First-principles data

r²SCAN run on indium titanate (Pnma, no. 62), (001) face, outermost layer O, subsurface O and Ti finished: shift of the outer O atoms toward the vacuum, relative to the slab midplane = -0.15 Å
r²SCAN run on AlNTi2 MAX phase, (10-10) face, outermost layer half a plane of N, subsurface Ti2Al finished: shift of the outer N atoms toward the vacuum, relative to the slab midplane = -0.13 Å
r²SCAN run on Bi5La3O12 (I-43m, no. 217), (100) face, outermost layer half a plane of La2Bi4, subsurface Bi finished: shift of the outer La atoms toward the vacuum, relative to the slab midplane = -0.08 Å, shift of the outer Bi atoms toward the vacuum, relative to the slab midplane = -0.21 Å
r2SCAN+U run on åkermanite-type Ba2CoGe2O7, (100) face, outermost layer half a plane of CoO, subsurface O finished: shift of the outer Co atoms toward the vacuum, relative to the slab midplane = -0.76 Å, shift of the outer O atoms toward the vacuum, relative to the slab midplane = -0.59 Å
r2SCAN+rVV10 run on Na2Se2 (P63/mmc), (10-10) surface, ending in Na (out of NaSe2) over 2 Se (out of NaSe2) and 2 Na finished: shift of the outer Na atoms toward the vacuum, relative to the slab midplane = -0.27 Å
r2SCAN+U run on CaClFeO2 (C2/m, no. 12), (001) face, outermost layer Cl, subsurface Ca finished: shift of the outer Cl atoms toward the vacuum, relative to the slab midplane = 0.11 Å
r2SCAN+rVV10 run on Bi2Sn3Te6 (R-3m), (0001) surface, ending in Te over Bi finished: shift of the outer Te atoms toward the vacuum, relative to the slab midplane = -0.01 Å
r²SCAN run on Y2Ni3Si5 (Ibam), (101) surface, ending in Ni over Si finished: shift of the outer Ni atoms toward the vacuum, relative to the slab midplane = -0.31 Å
r2SCAN+rVV10 run on NiPtSe4 (P2/m, no. 10), (100) face, outermost layer Se, subsurface Se and NiPt finished: shift of the outer Se atoms toward the vacuum, relative to the slab midplane = -0.01 Å
r²SCAN run on FeTi2(PO4)3 (R-3c), (01-12) surface, ending in half a plane of O over half a plane of Fe, half a plane of O and 2 O finished: shift of the outer O atoms toward the vacuum, relative to the slab midplane = -0.21 Å
r²SCAN run on Ca2O4Ti (Pnma, no. 62), (100) face, outermost layer Ca, subsurface 2 O finished: shift of the outer Ca atoms toward the vacuum, relative to the slab midplane = -0.29 Å
r2SCAN+rVV10 run on C10H8N14Zn (P-1, no. 2), (001) face, outermost layer H, subsurface N finished: shift of the outer H atoms toward the vacuum, relative to the slab midplane = 0.00 Å
r²SCAN run on stannite-type Cu2HgSe4Sn, (001) face, outermost layer half a plane of Cu, subsurface 2 Se finished: shift of the outer Cu atoms toward the vacuum, relative to the slab midplane = -1.18 Å
r²SCAN run on Cu4ScTi2 (I4/mmm, no. 139), (101) face, outermost layer half a plane of Sc, subsurface Cu finished: shift of the outer Sc atoms toward the vacuum, relative to the slab midplane = 0.01 Å
r2SCAN+rVV10 run on sulfur(VI) oxide (P2_1/c, no. 14), (100) face, outermost layer half a plane of O, subsurface half a plane of S, half a plane of O, half a plane of S, half a plane of O and 2 O finished: shift of the outer O atoms toward the vacuum, relative to the slab midplane = -0.01 Å
r²SCAN run on F6IrNi (P-31c, no. 163), (0001) face, outermost layer half a plane of Ni, subsurface 3 F finished: shift of the outer Ni atoms toward the vacuum, relative to the slab midplane = -2.10 Å
r2SCAN+rVV10 run on Ge3S2Se (P2_1/m, no. 11), (10-2) face, outermost layer Ge, subsurface GeS finished: shift of the outer Ge atoms toward the vacuum, relative to the slab midplane = -0.04 Å
r²SCAN run on iron monoaluminide (P4/mmm, no. 123), (100) face, outermost layer half a plane of Fe, subsurface Al finished: shift of the outer Fe atoms toward the vacuum, relative to the slab midplane = 0.05 Å
r2SCAN+rVV10 run on NaBr·2H2O (P2_1/c, no. 14), (001) face, outermost layer H, subsurface H, O, H (out of BrHO), H, BrO (out of BrHO) and Na finished: shift of the outer H atoms toward the vacuum, relative to the slab midplane = -0.05 Å
r²SCAN run on full-Heusler InNi2Zr, (111) face, outermost layer half a plane of In, subsurface Ni finished: shift of the outer In atoms toward the vacuum, relative to the slab midplane = -0.08 Å
r2SCAN+rVV10 run on EuLiSb (Pnma, no. 62), (101) face, outermost layer Li, subsurface Sb finished: shift of the outer Li atoms toward the vacuum, relative to the slab midplane = -0.10 Å
r²SCAN run on CdMg (Pmma, no. 51), (001) face, outermost layer Mg, subsurface Cd finished: shift of the outer Mg atoms toward the vacuum, relative to the slab midplane = -0.20 Å
r²SCAN run on Fe4Ir (I4/m, no. 87), (101) face, outermost layer Fe, subsurface Fe and Ir finished: shift of the outer Fe atoms toward the vacuum, relative to the slab midplane = -0.10 Å
r²SCAN run on HfO2 (P42/nmc), (100) surface, ending in HfO2 over HfO2 finished: shift of the outer Hf atoms toward the vacuum, relative to the slab midplane = -0.17 Å, shift of the outer O atoms toward the vacuum, relative to the slab midplane = 0.16 Å
r²SCAN run on M'-type thulium orthotantalate, (001) face, outermost layer half a plane of O, subsurface O finished: shift of the outer O atoms toward the vacuum, relative to the slab midplane = -0.19 Å
r²SCAN run on H6OsSr2 (Fm-3m, no. 225), (331) face, outermost layer 2 H, subsurface SrH finished: shift of the outer H atoms toward the vacuum, relative to the slab midplane = -0.12 Å
r²SCAN run on GaPdY (Pnma, no. 62), (101) face, outermost layer YPd, subsurface Y finished: shift of the outer Pd atoms toward the vacuum, relative to the slab midplane = -0.34 Å, shift of the outer Y atoms toward the vacuum, relative to the slab midplane = -0.14 Å
r²SCAN run on strontium selenite (Pnma, no. 62), (010) face, outermost layer O, subsurface SrSeO finished: shift of the outer O atoms toward the vacuum, relative to the slab midplane = -0.23 Å
r²SCAN run on O6RhSr2Y (P2_1/c, no. 14), (010) face, outermost layer O, subsurface O and Sr finished: shift of the outer O atoms toward the vacuum, relative to the slab midplane = -0.38 Å
r2SCAN+U run on BaCoF5 (P212121), (100) surface, ending in F over F (out of CoF), Ba, Co (out of CoF) and F finished: shift of the outer F atoms toward the vacuum, relative to the slab midplane = 0.20 Å
r²SCAN run on calcium pyroselenite (Pbca, no. 61), (001) face, outermost layer O, subsurface O finished: shift of the outer O atoms toward the vacuum, relative to the slab midplane = -0.55 Å
r²SCAN run on FeSi2Y (P2_1/m, no. 11), (10-1) face, outermost layer Si, subsurface Si and Fe finished: shift of the outer Si atoms toward the vacuum, relative to the slab midplane = -0.27 Å